First-principles data

Ta diffusion along the (11-22)[1-100] symmetric tilt grain boundary in hcp Ru; PBEsol (remark: the same calculation in r2SCAN missed its lab check); substitutional tantalum energy relative to the most stable tantalum state there 0.00 eV; relative stability of the Ta_Ru–V_Ru pair (energy above the most stable Ta state there) 2.27 eV